La4GeI5 (C2/m), (100) surface by r²SCAN+rVV10 -> E_vac − EF 3.00 eV
AlCaLuSi2 (Pnma) by DFT (r2SCAN) -> V/N 20.0 Å^3/atom
Co2SnTeZr2 (I-42d) by r²SCAN+rVV10 -> modulus of elasticity in shear 84 GPa, elastic modulus 211 GPa
BeMoNb4Si2 (I4/mcm) by DFT (r2SCAN) -> total magnetic moment per atom 0.00 μB per atom
B2Hf2Tc (P4/mbm), (201) surface plane by DFT (r2SCAN) -> surface energy per unit area 2.99 J m-2
BaH8O12PdSc4 (P-1) by r²SCAN+rVV10 -> total magnetic moment per atom 0.00 μB per atom
MgNb2O4 (Pmma) by r²SCAN+rVV10 -> total magnetic moment per atom 0.00 μB per atom
NdNbO4 (C2/c) by DFT (r2SCAN) (remark: 4f moments left out) -> total magnetic moment per atom 0.00 μB per atom
ordered In0.75Ga0.25Bi (P-43m) by DFT (r2SCAN) -> bandwidth of hyperbolic dispersion 0.00 eV, chroma C* 4, L* 78, redness (a*) 1, b* (yellowness/blueness) 4, minimum plasma energy over polarizations 3.41 eV
Lu2HgS4 (Fd-3m) by DFT (r2SCAN) -> modulus of elasticity in shear 25 GPa, elastic modulus 67 GPa
GaAsO4 (I41md), temperature: 300 by Boltzmann equation in the hybrid HSE06 -> average lattice thermal conductivity at 300 K from the Boltzmann transport equation (HSE06) 13.63 W/m-K, HSE06 lattice thermal conductivity along the least conductive direction at 300 K 10.9 W/m-K, ratio of largest to smallest principal lattice thermal conductivity at 300 K from the phonon Boltzmann equation at the HSE06 level 1.74, mean frequency-normalised phonon linewidth at 300 K from HSE06 Boltzmann transport 1.67 %, wave-like tunneling fraction of κL at 300 K from the Boltzmann transport equation with HSE06 4.64 %
Au2O8Pd5 (C222) by DFT (r2SCAN) -> V/N 13.2 Å^3/atom
AgAlMg2Se4 (I-42m) by hybrid DFT (HSE06) -> theoretical minimum vertical gap between the valence and conduction bands 2.95 eV
ordered Sn0.5Ge0.5B3 (Imma), (010) surface plane by DFT (r2SCAN) (remark: may be polar) -> surface energy per unit area 1.44 J m-2
Tl2BaSnTe4 (P-421c), temperature: 300 by Boltzmann equation in r²SCAN+rVV10 -> average lattice thermal conductivity at 300 K (r2SCAN+rVV10) 0.27 W/m-K, smallest eigenvalue of the κL tensor at 300 K (r2SCAN-BTE) 0.24 W/m-K, κL,max/κL,min at 300 K (r2SCAN, BTE) 1.23, mean ratio of phonon line width to phonon frequency at 300 K (DFT-BTE, r2SCAN) 4.94 %, off-diagonal fraction κOD/κL at 300 K (BTE, r2SCAN) 34.87 %
Ag3Se2Te (Imm2), (132) surface plane by DFT (PBEsol) -> surface energy per unit area 0.19 J m-2
Nb11O12V (I4/mmm) by Meep, on r²SCAN+U -> wire-grid polarisation extinction ratio for 365 nm light 22.0 dB, wire-grid polarizer transmittance at 365 nm 65 %
Ba3SiO (P63/m) by HSEsol -> static relative permittivity 32.2
MgNa7PdSr (P4mm) by DFT (r2SCAN) -> bulk modulus B 12 GPa
SbTeTl2 (P4/mmm) by DFT (r2SCAN) -> V/N 30.9 Å^3/atom
H2IrMg (P4/mmm), (211) surface plane by DFT (PBEsol) -> surface energy per unit area 1.19 J m-2
CsBi(CO3)2 (C2/c) by rev-vdW-DF2 -> formation enthalpy -1.59 eV atom⁻¹
ordered Mg0.5Zn0.5O (P4/nmm) by ensemble Monte Carlo (on r²SCAN's valleys corrected by HSE06) -> electron drift velocity reduction from E_peak to 2E_peak 31 %, peak drift velocity vp of electrons 2.44 10⁷ cm/s, field strength at which the electron drift velocity rises to 90% of its maximum 430 kV/cm, MC-simulated electron mobility μn along the applied field 260 cm² V⁻¹ s⁻¹, electric field at peak electron drift velocity 570 kV/cm, ensemble-averaged electron energy at a field strength of 300 kV/cm 0.101 eV
B3BiO6 (P21) by DFT (r2SCAN) -> modulus of elasticity in shear 110 GPa, elastic modulus 267 GPa
F2OS (Pmn21) by HSE06+D3 -> V/N 17.3 Å^3/atom
BaCaInO6Sb (P21) by hybrid DFT (HSE06) -> total magnetic moment per atom 0.00 μB per atom
Al2Ga2Hg (R-3m) by r²SCAN+rVV10 -> ωp,a 9.35 eV, ωp,b 9.35 eV, plasma frequency ωp along c 7.41 eV, largest principal value of the plasma frequency tensor 9.35 eV
CaCo2Si2 (I4/mmm) by DFT (r2SCAN) -> V/N 14.8 Å^3/atom
SnO2 (I-43m) by r²SCAN+rVV10 -> bulk modulus B 12 GPa; vs measured: SnO2 (cassiterite, P42/mnm): bulk modulus 200 GPa (isothermal)
Cs2F5NbO2 (Fmm2), (331) surface plane by r²SCAN+rVV10 -> surface energy per unit area 0.17 J m-2
BC2Pr2 (I4/mmm), (110) surface plane by DFT (r2SCAN) -> E_vac − EF 2.47 eV
ThTl3 (Pm-3m) by isotropic Eliashberg theory in PBEsol -> superconducting Tc within the isotropic approximation to Eliashberg theory 0.2 K; vs measured: superconducting temperature 0.87 K